Simulation summary

When H2 adsorbed on a full inhibitor layer of 1,2,4-triazole (bound by triazole → C2H2N3* + ½ H2; 5.6 per nm²) on clean TiN(100) (lateral cell area: 1.78 nm²) is calculated with transition-state theory on r2SCAN+rVV10 (remark: this method missed its lab check on layers' densities and losses), the log10 k_des (k_des in s⁻¹) for desorption of the intact molecule at 350 °C is 13.0 and the log10 k_des (k_des in s⁻¹) for desorption of the intact molecule at 450 °C is 12.9.